Relaxed structures from a DFT study of CH3CHOH adsorbed on Ru(0001) precovered with 3.1 Me-amd per nm²

They can include metastable forms and reference structures, such as a clean host or a free molecule. Learned potentials proposed many of the starting structures, and made any amorphous part.

A slab (C22H50N10ORu100), relaxed in rev-vdW-DF2 with the first 50 atoms held:
183
Lattice="13.5531 0 0 -6.7765 11.7373 0 0 0 25" pbc="T T F"
Ru 0 1.565 6
Ru 2.711 1.565 6
Ru 5.421 1.565 6
Ru 8.132 1.565 6
Ru 10.842 1.565 6
Ru -1.355 3.912 6
Ru 1.355 3.912 6
Ru 4.066 3.912 6
Ru 6.777 3.912 6
Ru 9.487 3.912 6
Ru -2.711 6.26 6
Ru 0 6.26 6
Ru 2.711 6.26 6
Ru 5.421 6.26 6
Ru 8.132 6.26 6
Ru -4.066 8.607 6
Ru -1.355 8.607 6
Ru 1.355 8.607 6
Ru 4.066 8.607 6
Ru 6.776 8.607 6
Ru -5.421 10.955 6
Ru -2.711 10.955 6
Ru 0 10.955 6
Ru 2.711 10.955 6
Ru 5.421 10.955 6
Ru 1.355 0.782 8.138
Ru 4.066 0.782 8.138
Ru 6.777 0.782 8.138
Ru 9.487 0.782 8.138
Ru 12.198 0.782 8.138
Ru 0 3.13 8.138
Ru 2.711 3.13 8.138
Ru 5.421 3.13 8.138
Ru 8.132 3.13 8.138
Ru 10.843 3.13 8.138
Ru -1.355 5.477 8.138
Ru 1.355 5.477 8.138
Ru 4.066 5.477 8.138
Ru 6.777 5.477 8.138
Ru 9.487 5.477 8.138
Ru -2.711 7.825 8.138
Ru 0 7.825 8.138
Ru 2.711 7.825 8.138
Ru 5.421 7.825 8.138
Ru 8.132 7.825 8.138
Ru -4.066 10.172 8.138
Ru -1.355 10.172 8.138
Ru 1.355 10.172 8.138
Ru 4.066 10.172 8.138
Ru 6.777 10.172 8.138
Ru 0.007 1.569 10.265
Ru 2.711 1.559 10.265
Ru 5.429 1.556 10.288
Ru 8.128 1.566 10.299
Ru 10.842 1.57 10.271
Ru -1.355 3.916 10.285
Ru 1.349 3.913 10.267
Ru 4.067 3.905 10.267
Ru 6.773 3.919 10.294
Ru 9.489 3.903 10.265
Ru -0.013 6.247 10.275
Ru 8.125 6.248 10.277
Ru -2.706 6.261 10.275
Ru 2.708 6.259 10.27
Ru 5.418 6.261 10.27
Ru -4.061 8.618 10.283
Ru -1.357 8.611 10.257
Ru 1.349 8.618 10.271
Ru 4.076 8.616 10.269
Ru 6.769 8.623 10.272
Ru -5.418 10.946 10.285
Ru -2.711 10.952 10.27
Ru 0.007 10.965 10.273
Ru 2.696 10.961 10.271
Ru 5.429 10.956 10.265
Ru 1.382 0.804 12.311
Ru 4.05 0.771 12.314
Ru 12.202 0.789 12.29
Ru 2.702 3.106 12.3
Ru 10.833 3.118 12.304
Ru 1.354 5.483 12.296
Ru 9.493 5.495 12.3
Ru -2.704 7.819 12.315
Ru -0.026 7.81 12.309
Ru 2.712 7.827 12.309
Ru 8.178 7.81 12.29
Ru -1.353 10.154 12.306
Ru 4.101 10.212 12.296
Ru 6.817 0.733 12.425
Ru 9.505 0.804 12.402
Ru 0.003 3.13 12.41
Ru 5.415 3.107 12.38
Ru 8.098 3.198 12.388
Ru -1.362 5.456 12.426
Ru 4.018 5.485 12.356
Ru 6.712 5.538 12.368
Ru 5.447 7.816 12.37
Ru 1.366 10.072 12.414
Ru -4.057 10.167 12.424
Ru 6.791 10.194 12.412
H 3.658 8.932 14.246
N 6.043 6.672 14.274
N 7.791 3.64 14.429
N 3.913 5.749 14.429
H 8.04 7.384 14.408
C 1.697 9.414 14.44
N 7.131 0.557 14.517
N 9.42 0.944 14.491
N -0.074 3.242 14.511
N 5.532 3.152 14.464
H 1.95 5.019 14.545
N -1.291 5.231 14.525
H 9.118 5.272 14.525
O 2.821 8.454 14.507
N -4.28 10.013 14.515
N 6.971 10.328 14.504
H 0.793 1.338 14.63
H 11.483 1.272 14.621
H 3.459 3.308 14.566
H 0.375 7.707 14.604
H 4.919 10.657 14.605
H -2.599 6.846 14.683
H -2.29 9.427 14.658
H -1.639 11.715 14.652
H 9.852 3.703 14.875
C 8.934 4.288 15.032
C 4.929 6.339 15.019
H 2.005 10.306 15.005
C 6.653 3.453 15.117
C 7.171 7.167 15.068
C 0.584 8.665 15.136
H -0.346 9.239 15.149
C 8.281 0.747 15.167
C 4.289 2.892 15.165
C -0.631 4.261 15.176
C 2.675 5.567 15.18
C -5.43 10.197 15.172
C 5.989 0.158 15.324
C 10.605 1.231 15.286
H 4.072 1.815 15.251
C 0.561 2.187 15.295
C -1.959 6.24 15.342
C -3.139 9.62 15.33
C 5.755 10.443 15.291
H 2.239 6.534 15.463
H 6.937 8.094 15.605
H 10.55 2.207 15.803
H 1.515 2.51 15.754
H 7.527 6.412 15.79
H -1.251 6.926 15.84
H 5.511 9.511 15.838
H -3.335 8.686 15.891
H -0.594 10.971 15.892
H 5.687 0.93 16.049
H 5.803 11.267 16.021
H 10.784 0.464 16.056
H -0.1 1.806 16.097
H 8.827 4.517 16.107
H 2.818 4.964 16.094
H -2.602 5.791 16.122
H -2.844 10.396 16.058
H 4.235 3.35 16.167
H 0.857 8.396 16.18
C 4.805 6.712 16.48
C 6.645 3.579 16.629
H 4.076 7.535 16.574
C 8.345 0.684 16.682
C -0.516 4.336 16.686
C -5.386 10.241 16.687
H 5.746 7.028 16.938
H 6.338 4.586 16.951
H -0.409 5.376 17.02
H -4.674 11.012 17.023
H 2.067 11.491 17.006
H 8.935 1.517 17.087
H 5.947 2.865 17.082
H 7.632 3.381 17.057
H 0.346 3.773 17.056
H 4.404 5.871 17.064
H -5.031 9.283 17.1
H 7.196 10.458 17.138
H 7.359 0.71 17.151
H -1.417 3.928 17.178

A slab (C22H50N10ORu100), relaxed in rev-vdW-DF2 with the first 50 atoms held:
183
Lattice="13.5531 0 0 -6.7765 11.7373 0 0 0 25" pbc="T T F"
Ru 0 1.565 6
Ru 2.711 1.565 6
Ru 5.421 1.565 6
Ru 8.132 1.565 6
Ru 10.842 1.565 6
Ru -1.355 3.912 6
Ru 1.355 3.912 6
Ru 4.066 3.912 6
Ru 6.777 3.912 6
Ru 9.487 3.912 6
Ru -2.711 6.26 6
Ru 0 6.26 6
Ru 2.711 6.26 6
Ru 5.421 6.26 6
Ru 8.132 6.26 6
Ru -4.066 8.607 6
Ru -1.355 8.607 6
Ru 1.355 8.607 6
Ru 4.066 8.607 6
Ru 6.776 8.607 6
Ru -5.421 10.955 6
Ru -2.711 10.955 6
Ru 0 10.955 6
Ru 2.711 10.955 6
Ru 5.421 10.955 6
Ru 1.355 0.782 8.138
Ru 4.066 0.782 8.138
Ru 6.777 0.782 8.138
Ru 9.487 0.782 8.138
Ru 12.198 0.782 8.138
Ru 0 3.13 8.138
Ru 2.711 3.13 8.138
Ru 5.421 3.13 8.138
Ru 8.132 3.13 8.138
Ru 10.843 3.13 8.138
Ru -1.355 5.477 8.138
Ru 1.355 5.477 8.138
Ru 4.066 5.477 8.138
Ru 6.777 5.477 8.138
Ru 9.487 5.477 8.138
Ru -2.711 7.825 8.138
Ru 0 7.825 8.138
Ru 2.711 7.825 8.138
Ru 5.421 7.825 8.138
Ru 8.132 7.825 8.138
Ru -4.066 10.172 8.138
Ru -1.355 10.172 8.138
Ru 1.355 10.172 8.138
Ru 4.066 10.172 8.138
Ru 6.777 10.172 8.138
Ru -0.012 1.567 10.26
Ru 2.711 1.574 10.251
Ru 5.429 1.568 10.281
Ru 8.127 1.566 10.268
Ru 10.842 1.56 10.263
Ru -1.347 3.91 10.265
Ru 1.35 3.911 10.286
Ru 4.066 3.903 10.271
Ru 6.761 3.903 10.283
Ru 9.477 3.912 10.267
Ru -2.709 6.25 10.262
Ru -0.002 6.26 10.282
Ru 2.687 6.259 10.271
Ru 5.426 6.263 10.257
Ru 8.136 6.271 10.266
Ru -4.064 8.605 10.277
Ru -1.347 8.611 10.287
Ru 1.357 8.601 10.283
Ru 4.062 8.612 10.273
Ru 6.78 8.612 10.275
Ru -5.428 10.929 10.268
Ru -2.709 10.944 10.27
Ru -0.005 10.949 10.291
Ru 2.707 10.96 10.267
Ru 5.423 10.956 10.285
Ru 1.381 0.759 12.283
Ru 4.033 0.8 12.285
Ru 9.491 0.79 12.296
Ru 2.698 3.116 12.301
Ru 8.154 3.132 12.307
Ru 4.049 5.445 12.279
Ru -1.377 5.463 12.309
Ru 6.793 5.492 12.332
Ru 9.498 5.452 12.288
Ru 5.374 7.851 12.334
Ru 1.372 10.185 12.307
Ru 6.806 10.16 12.329
Ru 6.816 0.805 12.406
Ru 12.241 0.807 12.365
Ru 0.001 3.061 12.359
Ru 5.404 3.091 12.419
Ru 10.823 3.141 12.388
Ru 1.315 5.469 12.412
Ru -2.686 7.78 12.392
Ru 0.043 7.819 12.397
Ru 2.774 7.834 12.355
Ru 8.095 7.791 12.398
Ru -4.045 10.174 12.391
Ru -1.416 10.193 12.364
Ru 4.069 10.189 12.402
H 4.535 5.607 14.178
N 4.087 7.696 14.197
H 4.135 0.596 14.347
H 1.332 1.096 14.332
N -0.657 1.851 14.279
N -2.796 10.206 14.25
C 7.89 7.187 14.432
N 6.998 1.193 14.492
N 5.334 2.802 14.51
N 10.948 3.074 14.488
N 1.013 5.575 14.502
O 7.026 5.961 14.526
N 0.456 7.819 14.465
N -2.594 7.912 14.496
H 0.115 9.877 14.473
N 4.047 9.983 14.497
H 3.468 3.699 14.61
H 1.74 11.516 14.595
H 1.317 3.532 14.677
H 7.61 5.192 14.692
H 8.884 6.856 14.747
H 10.861 0.291 14.812
H 9.598 4.612 14.767
H -1.881 5.968 14.765
C 4.155 6.405 14.869
C 0.433 1.177 14.991
C 4.023 8.781 15.033
C -2.825 11.459 15.008
C 11.919 2.402 15.072
H 6.373 8.572 15.117
C -2.784 9.087 15.05
C 6.227 2.052 15.162
C 0.78 6.724 15.151
C 0.428 9.086 15.177
H 0.173 0.152 15.305
C 7.981 0.462 15.27
H 9.012 3.047 15.348
C 4.228 3.314 15.304
C 9.908 3.692 15.29
C 1.1 4.384 15.33
H 3.188 6.083 15.27
C -2.325 6.78 15.368
C 7.367 8.214 15.413
H 8.032 9.09 15.391
C 4.173 11.11 15.401
H -3.798 11.641 15.499
H 4.938 6.384 15.645
H 1.42 9.357 15.578
H 8.735 1.122 15.734
H -3.239 6.383 15.843
H -2.02 11.495 15.763
H 0.797 1.75 15.863
H 3.754 2.524 15.918
H 0.147 4.185 15.852
H 5.156 11.097 15.904
H 4.517 4.141 15.979
H -0.298 9.098 16.011
H 1.896 4.444 16.097
H 0.74 11.6 16.077
H -1.625 7.046 16.173
H 3.399 11.118 16.189
H 10.233 3.961 16.308
H 7.324 7.818 16.451
C 3.979 8.624 16.535
C -3.003 9.223 16.541
C 11.909 2.206 16.576
C 6.352 2.162 16.669
C 0.878 6.734 16.665
H 3.766 7.6 16.849
H -3.774 9.976 16.752
H 12.589 1.412 16.897
H 10.898 1.937 16.916
H 7.406 2.143 16.977
H 5.908 3.09 17.044
H 1.859 6.366 17.003
H -3.332 8.276 16.981
H 4.945 8.919 16.98
H 3.212 9.279 16.973
H -1.355 3.127 17.11
H 0.129 6.057 17.104
H 0.727 7.729 17.092
H -2.089 9.546 17.07
H 5.855 1.32 17.181

A slab (C22H50N10ORu100), relaxed in rev-vdW-DF2 with the first 50 atoms held:
183
Lattice="13.5531 0 0 -6.7765 11.7373 0 0 0 25" pbc="T T F"
Ru 0 1.565 6
Ru 2.711 1.565 6
Ru 5.421 1.565 6
Ru 8.132 1.565 6
Ru 10.842 1.565 6
Ru -1.355 3.912 6
Ru 1.355 3.912 6
Ru 4.066 3.912 6
Ru 6.777 3.912 6
Ru 9.487 3.912 6
Ru -2.711 6.26 6
Ru 0 6.26 6
Ru 2.711 6.26 6
Ru 5.421 6.26 6
Ru 8.132 6.26 6
Ru -4.066 8.607 6
Ru -1.355 8.607 6
Ru 1.355 8.607 6
Ru 4.066 8.607 6
Ru 6.776 8.607 6
Ru -5.421 10.955 6
Ru -2.711 10.955 6
Ru 0 10.955 6
Ru 2.711 10.955 6
Ru 5.421 10.955 6
Ru 1.355 0.782 8.138
Ru 4.066 0.782 8.138
Ru 6.777 0.782 8.138
Ru 9.487 0.782 8.138
Ru 12.198 0.782 8.138
Ru 0 3.13 8.138
Ru 2.711 3.13 8.138
Ru 5.421 3.13 8.138
Ru 8.132 3.13 8.138
Ru 10.843 3.13 8.138
Ru -1.355 5.477 8.138
Ru 1.355 5.477 8.138
Ru 4.066 5.477 8.138
Ru 6.777 5.477 8.138
Ru 9.487 5.477 8.138
Ru -2.711 7.825 8.138
Ru 0 7.825 8.138
Ru 2.711 7.825 8.138
Ru 5.421 7.825 8.138
Ru 8.132 7.825 8.138
Ru -4.066 10.172 8.138
Ru -1.355 10.172 8.138
Ru 1.355 10.172 8.138
Ru 4.066 10.172 8.138
Ru 6.777 10.172 8.138
Ru 0.011 1.576 10.28
Ru 2.718 1.573 10.279
Ru 5.419 1.57 10.305
Ru 8.122 1.566 10.276
Ru 10.836 1.56 10.251
Ru -1.343 3.915 10.277
Ru 1.353 3.912 10.308
Ru 4.06 3.896 10.282
Ru 6.769 3.901 10.281
Ru 9.485 3.908 10.262
Ru -2.713 6.263 10.256
Ru -0.001 6.251 10.303
Ru 2.691 6.261 10.283
Ru 5.435 6.269 10.254
Ru 8.124 6.264 10.259
Ru -4.075 8.604 10.274
Ru -1.35 8.597 10.279
Ru 1.361 8.596 10.289
Ru 4.066 8.614 10.271
Ru 6.783 8.605 10.266
Ru -5.422 10.955 10.257
Ru -2.712 10.969 10.281
Ru 0 10.953 10.261
Ru 2.702 10.956 10.257
Ru 5.424 10.957 10.268
Ru 1.354 0.766 12.318
Ru 9.499 0.786 12.298
Ru 12.206 0.773 12.298
Ru 2.705 3.106 12.34
Ru 10.819 3.108 12.288
Ru 4.07 5.453 12.284
Ru 6.786 5.512 12.299
Ru 9.466 5.488 12.286
Ru -2.728 7.836 12.312
Ru 5.395 7.839 12.345
Ru -1.37 10.129 12.3
Ru -4.067 10.167 12.309
Ru 1.36 10.163 12.299
Ru 6.796 10.197 12.311
Ru 6.776 0.723 12.382
Ru 4.078 0.752 12.425
Ru -0.037 3.121 12.415
Ru 8.144 3.145 12.376
Ru 5.45 3.163 12.419
Ru -1.413 5.442 12.387
Ru 1.365 5.499 12.424
Ru 0.018 7.829 12.392
Ru 8.133 7.848 12.442
Ru 2.795 7.854 12.366
Ru 4.065 10.213 12.389
N 4.183 7.789 14.206
H 3.996 5.663 14.282
N 8.063 3.307 14.447
N 4.341 0.418 14.496
N 6.663 0.475 14.456
H 8.709 0.841 14.543
N -0.62 3.104 14.471
N 5.746 3.351 14.498
N -1.619 5.207 14.46
N 1.315 5.754 14.516
H 7.959 5.991 14.529
N 0.221 7.804 14.472
N 4.134 10.084 14.481
H 0.055 1.13 14.626
H 10.105 2.909 14.587
H -2.269 7.185 14.553
C 8.246 7.924 14.601
H -0.938 9.537 14.582
H 2.263 0.402 14.681
H 11.007 0.416 14.696
H 1.877 3.767 14.738
H 3.718 3.002 14.764
H -4.223 8.013 14.807
C 4.343 6.521 14.91
C 4.203 8.891 15.029
H 6.487 9.114 15.044
H -5.545 10.02 15.039
C 5.521 0.303 15.125
C 6.921 3.446 15.124
C -1.237 4.112 15.12
C 0.833 6.828 15.147
C 7.93 0.353 15.152
C 9.289 3.296 15.222
C -2.295 6.277 15.18
H 5.395 6.341 15.189
O 7.769 6.688 15.201
C -0.336 8.897 15.249
C 3.146 0.242 15.315
C -0.172 1.982 15.288
C 7.549 9.061 15.317
H 1.468 11.038 15.277
C 4.313 11.255 15.328
C 4.587 3.287 15.366
C 1.718 4.65 15.369
H -3.357 6.058 15.388
H 9.57 4.301 15.569
H 0.446 9.526 15.705
H -3.706 10.962 15.739
H 3.695 6.463 15.797
H 5.315 11.253 15.789
H 0.752 2.222 15.85
H 4.383 4.251 15.855
H 2.645 4.853 15.922
H -0.929 1.649 16.015
H 7.936 0.848 16.141
H 9.221 2.636 16.106
H 0.955 4.402 16.118
H -1.804 6.539 16.132
H -1.007 8.549 16.056
H 3.554 11.324 16.128
H 3.098 0.968 16.15
H 4.705 2.54 16.168
H 7.625 8.937 16.418
C 4.33 8.702 16.521
C 6.976 3.735 16.611
C -1.521 3.954 16.603
C -1.255 11.683 16.599
C 0.957 6.932 16.656
H 11.405 3.068 16.781
H 7.84 4.367 16.849
H 5.13 7.988 16.758
H -1.89 10.802 16.775
H 6.081 4.269 16.949
H 3.393 8.305 16.944
H -2.046 4.816 17.023
H 1.821 6.375 17.033
H 1.057 7.976 16.976
H 4.557 9.642 17.031
H -0.255 11.455 16.975
H 5.103 0.76 17.213
H 7.057 2.808 17.204
H -0.597 3.799 17.181
H 0.066 6.524 17.163

A slab (C22H50N10ORu100), relaxed in rev-vdW-DF2 with the first 50 atoms held:
183
Lattice="13.5531 0 0 -6.7765 11.7373 0 0 0 25" pbc="T T F"
Ru 0 1.565 6
Ru 2.711 1.565 6
Ru 5.421 1.565 6
Ru 8.132 1.565 6
Ru 10.842 1.565 6
Ru -1.355 3.912 6
Ru 1.355 3.912 6
Ru 4.066 3.912 6
Ru 6.777 3.912 6
Ru 9.487 3.912 6
Ru -2.711 6.26 6
Ru 0 6.26 6
Ru 2.711 6.26 6
Ru 5.421 6.26 6
Ru 8.132 6.26 6
Ru -4.066 8.607 6
Ru -1.355 8.607 6
Ru 1.355 8.607 6
Ru 4.066 8.607 6
Ru 6.776 8.607 6
Ru -5.421 10.955 6
Ru -2.711 10.955 6
Ru 0 10.955 6
Ru 2.711 10.955 6
Ru 5.421 10.955 6
Ru 1.355 0.782 8.138
Ru 4.066 0.782 8.138
Ru 6.777 0.782 8.138
Ru 9.487 0.782 8.138
Ru 12.198 0.782 8.138
Ru 0 3.13 8.138
Ru 2.711 3.13 8.138
Ru 5.421 3.13 8.138
Ru 8.132 3.13 8.138
Ru 10.843 3.13 8.138
Ru -1.355 5.477 8.138
Ru 1.355 5.477 8.138
Ru 4.066 5.477 8.138
Ru 6.777 5.477 8.138
Ru 9.487 5.477 8.138
Ru -2.711 7.825 8.138
Ru 0 7.825 8.138
Ru 2.711 7.825 8.138
Ru 5.421 7.825 8.138
Ru 8.132 7.825 8.138
Ru -4.066 10.172 8.138
Ru -1.355 10.172 8.138
Ru 1.355 10.172 8.138
Ru 4.066 10.172 8.138
Ru 6.777 10.172 8.138
Ru -0.002 1.555 10.27
Ru 2.71 1.561 10.294
Ru 5.404 1.563 10.264
Ru 8.138 1.568 10.258
Ru 10.844 1.557 10.287
Ru -1.363 3.918 10.284
Ru 1.363 3.914 10.265
Ru 4.062 3.909 10.264
Ru 6.771 3.909 10.258
Ru 9.494 3.92 10.281
Ru -2.697 6.24 10.274
Ru -0.005 6.254 10.277
Ru 2.705 6.254 10.271
Ru 5.416 6.261 10.264
Ru 8.135 6.256 10.273
Ru -4.079 8.615 10.265
Ru -1.356 8.615 10.262
Ru 1.368 8.617 10.265
Ru 4.074 8.624 10.271
Ru 6.779 8.593 10.279
Ru 5.413 10.95 10.277
Ru -5.415 10.959 10.27
Ru -2.701 10.955 10.284
Ru -0.006 10.954 10.267
Ru 2.713 10.951 10.294
Ru 9.485 0.79 12.317
Ru 0.017 3.141 12.284
Ru 8.129 3.13 12.291
Ru 5.42 3.154 12.292
Ru 1.379 5.495 12.308
Ru 4.053 5.491 12.303
Ru -2.682 7.846 12.281
Ru 0.016 7.792 12.288
Ru 2.722 7.795 12.322
Ru 5.405 7.805 12.309
Ru -4.05 10.14 12.312
Ru 1.284 0.794 12.355
Ru 4.012 0.777 12.389
Ru 6.777 0.815 12.358
Ru 12.224 0.762 12.378
Ru 2.742 3.133 12.425
Ru 10.819 3.139 12.4
Ru -1.333 5.438 12.434
Ru 6.766 5.47 12.391
Ru 9.452 5.512 12.354
Ru 8.168 7.775 12.356
Ru 6.791 10.129 12.377
Ru -1.301 10.168 12.37
Ru 1.299 10.193 12.364
Ru 4.011 10.136 12.453
N 0.009 0.79 14.231
N 8.953 6.665 14.241
N -0.078 10.187 14.238
H -0.125 2.928 14.306
H -2.643 7.55 14.268
H 0.127 8.087 14.325
N 3.531 0.72 14.443
N 6.762 0.747 14.441
H -4.074 10.517 14.424
N 3.007 2.977 14.535
N 10.713 3.363 14.492
N -1.305 5.107 14.532
N 6.938 5.557 14.479
N 6.885 10.233 14.469
H 2.513 11.412 14.544
H 9.353 1.786 14.565
H 7.148 2.783 14.627
C 3.743 9.901 14.594
H 5.17 4.503 14.705
H 2.654 5.029 14.736
H 2.661 7.99 14.685
H 6.725 8.179 14.699
H 0.498 6.136 14.752
C -3.503 7.323 14.948
H 4.413 7.861 14.948
H 4.723 10.29 14.905
C -0.047 2.044 14.976
C 7.98 6.126 15.047
C -0.052 8.949 15.002
C -0.092 11.315 15.029
C 6.837 11.416 15.037
C 3.541 8.501 15.142
H -2.446 10.607 15.135
C -3.396 11.153 15.057
C 3.28 1.825 15.159
C 6.681 1.972 15.21
C -2.134 4.267 15.17
O 2.734 10.727 15.215
C 9.916 2.425 15.265
C 5.849 5.101 15.326
C 6.9 9.061 15.329
H 5.628 2.253 15.367
C 2.729 4.136 15.375
C -0.338 5.794 15.38
H -3.807 8.279 15.408
H -1.012 8.751 15.514
H -0.935 2.085 15.623
H 0.859 2.21 15.574
H 5.274 5.954 15.733
H -3.045 6.675 15.71
H 0.775 8.926 15.731
H 7.879 8.946 15.829
H 10.536 1.755 15.893
H 9.177 2.926 15.914
H 1.769 4.022 15.91
H -0.767 6.675 15.893
H -3.89 11.183 16.044
H 3.504 4.327 16.136
H 6.119 9.098 16.107
H 7.194 1.912 16.184
H 6.194 4.481 16.173
H 0.077 5.131 16.157
H 3.351 8.531 16.238
C -0.16 11.182 16.53
C 6.78 11.528 16.543
C 8.045 6.206 16.555
C 3.348 1.797 16.675
C -2.229 4.308 16.685
H -0.824 10.364 16.836
H 0.323 0.768 16.914
H 8.873 6.817 16.922
H 0.848 10.958 16.918
H 5.743 11.362 16.887
H 6.252 0.363 17.002
H 3.775 0.861 17.049
H 3.986 2.617 17.036
H 10.31 4.066 17.024
H 8.15 5.197 16.99
H 7.109 6.625 16.955
H -6.145 10.763 17.018
H 2.362 1.943 17.147
H -1.963 5.292 17.087
H -1.553 3.57 17.152
